BiRuTe (P2_1/c) was studied in r2SCAN, where its formation energy equals -0.22 eV per atom.

Within r²SCAN+U, NiV2O6 (nickel metavanadate) (C2/m) is found to have a formation energy of -2.10 eV per atom.

Within r2SCAN, Pd4AuBi (C2/m) is found to have a formation energy of -0.18 eV per atom.

Within r2SCAN, ScAsO4 (scandium arsenate) (I4_1/a) is found to have a formation energy of -2.46 eV per atom.

Within HSE06, Ba3Mo2O9 (C2/c) is found to have a formation energy of -2.56 eV per atom.

HfNbC2 (R-3m) was studied in r2SCAN, where its formation energy equals -0.88 eV per atom.

Th2GeSi (Pmc21) was studied in r2SCAN, where its formation energy equals -0.75 eV per atom.

Within r2SCAN, Hf3Cu4Ga4 (Immm) is found to have a formation energy of -0.41 eV per atom.

Y5HfN4 (C2/m) was studied in r2SCAN, where its formation energy equals -1.49 eV per atom.

SrSn3S4 (R-3m) was studied in r²SCAN+rVV10, where its formation energy equals -0.91 eV per atom.

orthorhombic silver aluminate was studied in HSE06, where its formation energy equals -1.98 eV per atom.

Zr3Tc2Pd (P-3m1) was studied in r2SCAN, where its formation energy equals -0.52 eV per atom.

Within r2SCAN, CaSc4Au5 (P4/mmm) is found to have a formation energy of -0.85 eV per atom.

Within r²SCAN+rVV10, GaTa4Te6Se2 (Imm2) is found to have a formation energy of -0.56 eV per atom.

Within r²SCAN+rVV10, Ru2Al3 (I4/mmm) is found to have a formation energy of -0.75 eV per atom.

Within r²SCAN+U, Ba2NiUO6 (Fm-3m) is found to have a formation energy of -3.03 eV per atom.

Li2FeInO4 (I-4m2) was studied in r²SCAN+U, where its formation energy equals -1.96 eV per atom.

Y4BSe3 (Cmmm) was studied in r²SCAN+rVV10, where its formation energy equals -1.72 eV per atom.

Li4Bi2O5 (P-1) was studied in r2SCAN, where its formation energy equals -1.69 eV per atom.

Within r2SCAN, Li2IrGa (F-43m) is found to have a formation energy of -0.45 eV per atom.

Within r2SCAN, CdZn4Te5 (P3m1) is found to have a formation energy of -0.55 eV per atom.

Ca(N3)2 (calcium azide) (Fddd) was studied in B3LYP, where its formation energy equals -0.03 eV per atom. Measurements on it find a formation enthalpy of 3.5 kcal/mol (298 K).

Within r2SCAN, Ag2CdSiTeSe3 (Cm) is found to have a formation energy of -0.38 eV per atom.

Within r2SCAN, Gd2Ru3Al (P6_3/mmc) is found to have a formation energy of -0.43 eV per atom.

K4MgMo3O12 (P-1) was studied in r2SCAN, where its formation energy equals -2.35 eV per atom.

Within r2SCAN, KSc2F7 (Cmmm) is found to have a formation energy of -4.06 eV per atom.

CaSc2Te4 (C2/m) was studied in r²SCAN+rVV10, where its formation energy equals -1.57 eV per atom.

Within r2SCAN, Hf3N2 (P-3m1) (no spin) is found to have a formation energy of -1.54 eV per atom.

Within r²SCAN0, ScGaO3 (C2/m) is found to have a formation energy of -3.06 eV per atom.

Within r2SCAN, Cd4BeTe5 (I-4) is found to have a formation energy of -0.53 eV per atom.

La2SnO5 (C2/c) was studied in r²SCAN+rVV10, where its formation energy equals -2.98 eV per atom.

CaLaMgTaO6 (P21) was studied in r2SCAN, where its formation energy equals -3.42 eV per atom.